First-principles data

polar orthorhombic (Pca21) ZrO2 with N on 1.56% of the anion sites and F on 1.56% of the anion sites, stress-free, Zr32O62NF cell, uniform polarization reversal through the tetragonal structure / r²SCAN (remark: the same calculation in r2SCAN+rVV10 missed its lab check; real films switch at far lower fields) / ideal coercive field from the steepest point of the switching energy profile, forward 10.8 MV/cm / backward intrinsic coercive field (maximum-slope estimate from the switching path) 9.7 MV/cm
polar orthorhombic (Pca21) Hf0.5Zr0.5O2 with Lu on 6.25% of the cation sites and compensating vacancies on 1.56% of the O sites, biaxially strained (0%) (111) film, single Hf15Zr15Lu2O63 SQS, coherent polarization reversal through the tetragonal structure / PBEsol (remark: the same calculation in r2SCAN+rVV10 missed its lab check; probably an upper bound; real films switch at far lower fields) / ideal coercive field from the steepest point of the switching energy profile, forward 10.6 MV/cm / backward intrinsic coercive field (maximum-slope estimate from the switching path) 9.8 MV/cm
wurtzite AlN co-doped with B (4.17% of cation sites) and La (4.17% of cation sites), cell relaxed to zero stress, single Al44B2La2N48 SQS, all units switched together via the layered hexagonal phase / r2SCAN+rVV10 (remark: this method missed its lab check; real films switch at far lower fields) / ideal coercive field from the steepest point of the switching energy profile, forward 35.1 MV/cm / backward intrinsic coercive field (maximum-slope estimate from the switching path) 37.4 MV/cm
wurtzite AlN with Mg on 16.7% of the cation sites and Zr on 16.7% of the cation sites, (0001) film at 0% biaxial strain, one quasi-random Al32Mg8Zr8N48 cell, uniform polarization reversal through the layered hexagonal structure / PBEsol (remark: the same calculation in r2SCAN+rVV10 missed its lab check; real films switch at far lower fields) / ideal coercive field from the steepest point of the switching energy profile, forward 21.1 MV/cm / backward intrinsic coercive field (maximum-slope estimate from the switching path) 20.5 MV/cm
polar orthorhombic (Pca21) Hf0.5Zr0.5O2 with Sc on 12.5% of the cation sites and compensating vacancies on 3.12% of the O sites, (111) film, 0% biaxial strain, Hf14Zr14Sc4O62 SQS cell, homogeneous polarization switching via Pbcm with O crossing the cation planes / r2SCAN+rVV10 (remark: this method missed its lab check; real films switch at far lower fields) / ideal coercive field from the steepest point of the switching energy profile, forward 19.9 MV/cm / backward intrinsic coercive field (maximum-slope estimate from the switching path) 18.0 MV/cm
polar orthorhombic (Pca21) HfO2 with Be on 3.12% of the cation sites and compensating vacancies on 1.56% of the O sites, (111) film with ε_xx = ε_yy = -2% in the film plane, one Hf31BeO63 SQS supercell, homogeneous reversal, former spacer layers carrying the polarization afterwards and former polar layers acting as spacers / LDA (remark: the same calculation in r2SCAN+rVV10 missed its lab check; real films switch at far lower fields) / ideal coercive field from the steepest point of the switching energy profile, forward 13.7 MV/cm / backward intrinsic coercive field (maximum-slope estimate from the switching path) 15.4 MV/cm
polar orthorhombic (Pca21) ZrO2 with Lu on 6.25% of the cation sites and compensating vacancies on 1.56% of the O sites, (111) film at 0% biaxial strain, one quasi-random Zr30Lu2O63 cell, uniform polarization reversal with the polar and spacer layers swapping roles / r2SCAN+rVV10 (remark: this method missed its lab check; real films switch at far lower fields) / ideal coercive field from the steepest point of the switching energy profile, forward 7.8 MV/cm / backward intrinsic coercive field (maximum-slope estimate from the switching path) 6.8 MV/cm
polar orthorhombic (Pca21) ZrO2 with La on 6.25% of the cation sites and H on 3.12% of the anion sites, stress-free, one quasi-random Zr30La2O62H2 cell, uniform polarization reversal with the polar and spacer layers swapping roles / r2SCAN+rVV10 (remark: this method missed its lab check; real films switch at far lower fields) / ideal coercive field from the steepest point of the switching energy profile, forward 10.0 MV/cm / backward intrinsic coercive field (maximum-slope estimate from the switching path) 7.0 MV/cm
polar orthorhombic (Pca21) HfO2 with Er on 6.25% of the cation sites and compensating vacancies on 1.56% of the O sites, (001) film with ε_xx = ε_yy = +2% in the film plane, one Hf30Er2O63 SQS supercell, homogeneous reversal, former spacer layers carrying the polarization afterwards and former polar layers acting as spacers / LDA (remark: the same calculation in r2SCAN+rVV10 missed its lab check; probably an upper bound; real films switch at far lower fields) / ideal coercive field from the steepest point of the switching energy profile, forward 34.1 MV/cm / backward intrinsic coercive field (maximum-slope estimate from the switching path) 38.1 MV/cm
polar orthorhombic (Pca21) Hf0.5Zr0.5O2 with La on 6.25% of the cation sites and Ta on 6.25% of the cation sites, (001) film at 0% biaxial strain, one quasi-random Hf14Zr14La2Ta2O64 cell, uniform polarization reversal through the tetragonal structure / LDA (remark: the same calculation in r2SCAN+rVV10 missed its lab check; probably an upper bound; real films switch at far lower fields) / ideal coercive field from the steepest point of the switching energy profile, forward 10.3 MV/cm / backward intrinsic coercive field (maximum-slope estimate from the switching path) 10.3 MV/cm
polar orthorhombic (Pca21) HfO2 with Gd on 6.25% of the cation sites and compensating vacancies on 1.56% of the O sites, (001) film at -1% biaxial strain, one quasi-random Hf30Gd2O63 cell, uniform polarization reversal with oxygen crossing the cation planes, through Pbcm / r²SCAN (remark: the same calculation in r2SCAN+rVV10 missed its lab check; real films switch at far lower fields) / ideal coercive field from the steepest point of the switching energy profile, forward 19.5 MV/cm / backward intrinsic coercive field (maximum-slope estimate from the switching path) 19.1 MV/cm
Zn,W-codoped polar orthorhombic ZrO2 (Pca2₁) with 6.25% Zn and 6.25% W on the cation sites, no applied stress, one quasirandom Zr28Zn2W2O64 supercell, single-domain homogeneous reversal, Pbcm-mediated, O crossing from one side of the cation planes to the other / r²SCAN (remark: the same calculation in r2SCAN+rVV10 missed its lab check; real films switch at far lower fields) / ideal coercive field from the steepest point of the switching energy profile, forward 13.6 MV/cm / backward intrinsic coercive field (maximum-slope estimate from the switching path) 12.7 MV/cm
polar orthorhombic (Pca21) HfO2 with Mg on 6.25% of the cation sites and compensating vacancies on 3.12% of the O sites, (111) film with ε_xx = ε_yy = 0% in the film plane, one Hf30Mg2O62 SQS supercell, homogeneous reversal, former spacer layers carrying the polarization afterwards and former polar layers acting as spacers / PBEsol (remark: the same calculation in r2SCAN+rVV10 missed its lab check; another path to the same state is lower; real films switch at far lower fields) / ideal coercive field from the steepest point of the switching energy profile, forward 14.4 MV/cm / backward intrinsic coercive field (maximum-slope estimate from the switching path) 10.2 MV/cm
polar orthorhombic (Pca21) HfO2 with La on 6.25% of the cation sites and compensating vacancies on 1.56% of the O sites, biaxially strained (-2%) (111) film, single Hf30La2O63 SQS, coherent polarization reversal through the tetragonal structure / LDA (remark: the same calculation in r2SCAN+rVV10 missed its lab check; real films switch at far lower fields) / ideal coercive field from the steepest point of the switching energy profile, forward 8.1 MV/cm / backward intrinsic coercive field (maximum-slope estimate from the switching path) 6.3 MV/cm
wurtzite AlN co-doped with Mg (16.7% of cation sites) and Ti (16.7% of cation sites), -3% biaxially strained (0001) film, disorder represented by a single Al32Mg8Ti8N48 SQS, concerted polarization flip through the flat-layered hexagonal structure / PBEsol (remark: the same calculation in r2SCAN+rVV10 missed its lab check; real films switch at far lower fields) / ideal coercive field from the steepest point of the switching energy profile, forward 38.1 MV/cm / backward intrinsic coercive field (maximum-slope estimate from the switching path) 36.8 MV/cm
wurtzite AlN co-doped with In (4.17% of cation sites) and Y (4.17% of cation sites), cell relaxed to zero stress, single Al44In2Y2N48 SQS, all units switched together via the layered hexagonal phase / r2SCAN+rVV10 (remark: this method missed its lab check; real films switch at far lower fields) / ideal coercive field from the steepest point of the switching energy profile, forward 31.3 MV/cm / backward intrinsic coercive field (maximum-slope estimate from the switching path) 30.3 MV/cm
Y,W-codoped polar orthorhombic Hf0.5Zr0.5O2 (Pca2₁) with 12.5% Y and 6.25% W on the cation sites, no applied stress, one quasirandom Hf13Zr13Y4W2O64 supercell, single-domain homogeneous reversal, Pbcm-mediated, O crossing from one side of the cation planes to the other / PBEsol (remark: the same calculation in r2SCAN+rVV10 missed its lab check; real films switch at far lower fields) / ideal coercive field from the steepest point of the switching energy profile, forward 20.3 MV/cm / backward intrinsic coercive field (maximum-slope estimate from the switching path) 20.2 MV/cm
o-ZrO2 (Pca2_1) anion-doped with S on 3.12% of the anion sublattice, polarization flipped uniformly in a stress-free Zr32O62S2 cell, polar layers and nonpolar spacers trading roles / PBEsol (remark: the same calculation in r2SCAN+rVV10 missed its lab check; real films switch at far lower fields) / ideal coercive field from the steepest point of the switching energy profile, forward 12.1 MV/cm / backward intrinsic coercive field (maximum-slope estimate from the switching path) 8.1 MV/cm
polar orthorhombic (Pca21) HfO2 with Sc on 6.25% of the cation sites and compensating vacancies on 1.56% of the O sites, (111) film, +3% biaxial strain, Hf30Sc2O63 SQS cell, homogeneous polarization switching via Pbcm with O crossing the cation planes / r2SCAN+rVV10 (remark: this method missed its lab check; real films switch at far lower fields) / ideal coercive field from the steepest point of the switching energy profile, forward 19.2 MV/cm / backward intrinsic coercive field (maximum-slope estimate from the switching path) 19.4 MV/cm
polar orthorhombic (Pca21) HfO2 with Y on 6.25% of the cation sites and compensating vacancies on 1.56% of the O sites, biaxially strained (+1%) (111) film, single Hf30Y2O63 SQS, coherent polarization reversal through the tetragonal structure / r²SCAN (remark: the same calculation in r2SCAN+rVV10 missed its lab check; the tetragonal structure is distorted; real films switch at far lower fields) / ideal coercive field from the steepest point of the switching energy profile, forward 14.3 MV/cm / backward intrinsic coercive field (maximum-slope estimate from the switching path) 15.5 MV/cm
La,Nb-codoped polar orthorhombic ZrO2 (Pca2₁) with 6.25% La and 6.25% Nb on the cation sites, (001) film with ε_xx = ε_yy = +2% in the film plane, one Zr28La2Nb2O64 SQS supercell, homogeneous reversal, former spacer layers carrying the polarization afterwards and former polar layers acting as spacers / PBEsol (remark: the same calculation in r2SCAN+rVV10 missed its lab check; real films switch at far lower fields) / ideal coercive field from the steepest point of the switching energy profile, forward 17.3 MV/cm / backward intrinsic coercive field (maximum-slope estimate from the switching path) 23.7 MV/cm
Al,Mo-codoped polar orthorhombic HfO2 (Pca2₁) with 6.25% Al and 3.12% Mo on the cation sites, zero stress, single Hf29Al2MoO64 SQS cell, homogeneous polarization switching with polar and spacer layers interchanged / r²SCAN (remark: the same calculation in r2SCAN+rVV10 missed its lab check; real films switch at far lower fields) / ideal coercive field from the steepest point of the switching energy profile, forward 11.2 MV/cm / backward intrinsic coercive field (maximum-slope estimate from the switching path) 14.2 MV/cm
wurtzite AlN co-doped with Be (8.33% of cation sites) and Si (8.33% of cation sites), cell relaxed to zero stress, single Al40Be4Si4N48 SQS, all units switched together via the layered hexagonal phase / r2SCAN+rVV10 (remark: this method missed its lab check; real films switch at far lower fields) / ideal coercive field from the steepest point of the switching energy profile, forward 30.5 MV/cm / backward intrinsic coercive field (maximum-slope estimate from the switching path) 31.2 MV/cm
polar orthorhombic (Pca21) HfO2 with Mg on 6.25% of the cation sites and Nb on 12.5% of the cation sites, stress-free, one quasi-random Hf26Nb4Mg2O64 cell, uniform polarization reversal with oxygen crossing the cation planes, through Pbcm / r2SCAN+rVV10 (remark: this method missed its lab check; real films switch at far lower fields) / ideal coercive field from the steepest point of the switching energy profile, forward 16.6 MV/cm / backward intrinsic coercive field (maximum-slope estimate from the switching path) 17.7 MV/cm
polar orthorhombic (Pca21) HfO2 with Mg on 3.12% of the cation sites and Nb on 6.25% of the cation sites, stress-free, one quasi-random Hf29Nb2MgO64 cell, uniform polarization reversal with the polar and spacer layers swapping roles / r2SCAN+rVV10 (remark: this method missed its lab check; another path to the same state is lower; real films switch at far lower fields) / ideal coercive field from the steepest point of the switching energy profile, forward 14.7 MV/cm / backward intrinsic coercive field (maximum-slope estimate from the switching path) 14.2 MV/cm
wurtzite Al0.67Sc0.33N with Hf on 2.08% of the cation sites and C on 2.08% of the anion sites, cell relaxed to zero stress, single Al31Sc16HfCN47 SQS, all units switched together via the layered hexagonal phase / r²SCAN (remark: the same calculation in r2SCAN+rVV10 missed its lab check; real films switch at far lower fields) / ideal coercive field from the steepest point of the switching energy profile, forward 13.0 MV/cm / backward intrinsic coercive field (maximum-slope estimate from the switching path) 12.1 MV/cm
wurtzite AlN co-doped with Li (16.7% of cation sites) and P (16.7% of cation sites), cell relaxed to zero stress, single Al32Li8P8N48 SQS, all units switched together via the layered hexagonal phase / r²SCAN (remark: the same calculation in r2SCAN+rVV10 missed its lab check; real films switch at far lower fields) / ideal coercive field from the steepest point of the switching energy profile, forward 24.2 MV/cm / backward intrinsic coercive field (maximum-slope estimate from the switching path) 28.7 MV/cm
polar orthorhombic (Pca21) Hf0.25Zr0.75O2 with Sc on 12.5% of the cation sites and compensating vacancies on 3.12% of the O sites, no applied stress, one quasirandom Zr21Hf7Sc4O62 supercell, single-domain homogeneous reversal, Pbcm-mediated, O crossing from one side of the cation planes to the other / r²SCAN (remark: the same calculation in r2SCAN+rVV10 missed its lab check; real films switch at far lower fields) / ideal coercive field from the steepest point of the switching energy profile, forward 18.3 MV/cm / backward intrinsic coercive field (maximum-slope estimate from the switching path) 19.9 MV/cm
wurtzite ZnS with Cd on 50% of the cation sites, stress-free, one quasi-random Zn24Cd24S48 cell, uniform polarization reversal through the layered hexagonal structure / LDA (remark: the same calculation in r2SCAN+rVV10 missed its lab check; real films switch at far lower fields) / ideal coercive field from the steepest point of the switching energy profile, forward 37.1 MV/cm / backward intrinsic coercive field (maximum-slope estimate from the switching path) 36.9 MV/cm
wurtzite AlN co-doped with Ca (8.33% of cation sites) and Ti (8.33% of cation sites), 0% biaxially strained (0001) film, disorder represented by a single Al40Ca4Ti4N48 SQS, concerted polarization flip through the flat-layered hexagonal structure / LDA (remark: the same calculation in r2SCAN+rVV10 missed its lab check; real films switch at far lower fields) / ideal coercive field from the steepest point of the switching energy profile, forward 29.9 MV/cm / backward intrinsic coercive field (maximum-slope estimate from the switching path) 28.7 MV/cm
Sr,W-codoped polar orthorhombic Hf0.5Zr0.5O2 (Pca2₁) with 3.12% Sr and 3.12% W on the cation sites, fully relaxed, one Hf15Zr15SrWO64 SQS, uniform switching through the tetragonal P4_2/nmc structure / PBEsol (remark: the same calculation in r2SCAN+rVV10 missed its lab check; probably an upper bound; real films switch at far lower fields) / ideal coercive field from the steepest point of the switching energy profile, forward 10.6 MV/cm / backward intrinsic coercive field (maximum-slope estimate from the switching path) 10.2 MV/cm
wurtzite AlN with Mg on 16.7% of the cation sites and Si on 16.7% of the cation sites, (0001) film at -2% biaxial strain, one quasi-random Al32Mg8Si8N48 cell, uniform polarization reversal through the layered hexagonal structure / LDA (remark: the same calculation in r2SCAN+rVV10 missed its lab check; real films switch at far lower fields) / ideal coercive field from the steepest point of the switching energy profile, forward 45.4 MV/cm / backward intrinsic coercive field (maximum-slope estimate from the switching path) 45.4 MV/cm